Computed values

CH3CH2OH on Mo(110) with 10.7 preadsorbed O atoms per nm², 1.12 nm² cell by rev-vdW-DF2 (remark: the layer has a lower arrangement that the search missed) => q_Bader(ads) 0.08 e, work function change upon adsorption, ΔΦ -1.05 eV, harmonic ν_max of the adsorbate 3481 cm⁻¹
Zn(C2H5)2 adsorbed on Rh(111) precovered with 1.9 acac per nm², 1.57 nm² cell, acac: acetylacetonate by rev-vdW-DF2 (remark: an adsorbed state may be short-lived; only a state on top of the layer, and a chemisorbed one may have been missed; it may split as it lands) => q_Bader(ads) 0.01 e, work function change upon adsorption, ΔΦ 0.15 eV, harmonic ν_max of the adsorbate 2989 cm⁻¹
SiHCl3 adsorbed on Si-terminated PtSi(011) (axes b < a < c) precovered with 3.8 PF3 per nm², 1.58 nm² cell by rev-vdW-DF2 (remark: the layer has a lower arrangement that the search missed) => q_Bader(ads) 0.01 e, work function change upon adsorption, ΔΦ 0.22 eV, harmonic ν_max of the adsorbate 2239 cm⁻¹
SiH3SiHSiH3 on NbSi2(10-12) with Si termination and an I precoverage of 5.2 per nm², 1.53 nm² cell by rev-vdW-DF2 (remark: the surface itself rearranges; the layer rearranges into a higher form than its reference, and a lower one may exist) => q_Bader(ads) -0.12 e, work function change upon adsorption, ΔΦ 0.10 eV, harmonic ν_max of the adsorbate 2191 cm⁻¹
Si2H6 adsorbed on Si-terminated C54-TiSi2(111) precovered with 1.7 C6H6 per nm², 1.82 nm² cell by rev-vdW-DF2 (remark: an adsorbed state may be short-lived; it may split as it lands) => q_Bader(ads) -0.60 e, work function change upon adsorption, ΔΦ 0.14 eV, harmonic ν_max of the adsorbate 2128 cm⁻¹
CH2 adsorbed on Al-terminated γ-TiAl(110) precovered with 10.2 CH3 per nm², 1.37 nm² cell by rev-vdW-DF2 (remark: the surface itself rearranges; the layer rearranges into a lower form than its reference; the layer has a lower arrangement that the search missed; may include a further rebuilding of the surface) => q_Bader(ads) -1.50 e, work function change upon adsorption, ΔΦ -0.03 eV, harmonic ν_max of the adsorbate 2984 cm⁻¹
ZnEt2 adsorbed on fluorinated hexagonal La2O3(0001), with 15.0 F per nm², coverage 0.83 per nm², intact by r²SCAN+rVV10 (remark: one of several forms of this termination; the surface is metastable, as it has a lower form) => total Bader charge summed over the adsorbate atoms, net of nuclear charge 0.06 e, adsorption-induced vacuum level shift -0.27 eV
atomic chlorine on the Si-terminated (011) surface of IrSi (lattice axes b < a < c), precovered with 8.9 Cl atoms per nm², 1.57 nm² cell by rev-vdW-DF2 => q_Bader(ads) -0.69 e, work function change upon adsorption, ΔΦ 0.00 eV, harmonic ν_max of the adsorbate 336 cm⁻¹
N2 adsorbed on Ru(0001) precovered with 4.9 C2H5 per nm², 1.02 nm² cell by rev-vdW-DF2 (remark: the layer has a lower arrangement that the search missed; the search may have missed a lower arrangement of the layer) => q_Bader(ads) -0.36 e, work function change upon adsorption, ΔΦ 0.19 eV, harmonic ν_max of the adsorbate 2040 cm⁻¹
SiH2F adsorbed on Si-terminated ZrSi2(021) (axes c < a < b) by rev-vdW-DF2 => q_Bader(ads) -0.26 e, work function change upon adsorption at one adsorbate per 0.92 nm² -0.02 eV, harmonic ν_max of the adsorbate 2171 cm⁻¹
Ta(NtBu)(NEt2)3 adsorbed on Si(111), with one CH3 on each top Si atom, coverage 0.65 per nm², intact by r²SCAN+rVV10 => total Bader charge summed over the adsorbate atoms, net of nuclear charge -0.01 e, adsorption-induced vacuum level shift -0.09 eV
HBr adsorbed on bare amorphous HfO2, coverage 0.84 per nm², intact by r²SCAN+rVV10 (remark: one small patch, and a learned potential made the glass; at best metastable, as a reacted form is lower in r2SCAN+rVV10) => total Bader charge summed over the adsorbate atoms, net of nuclear charge 0.06 e, adsorption-induced vacuum level shift -0.41 eV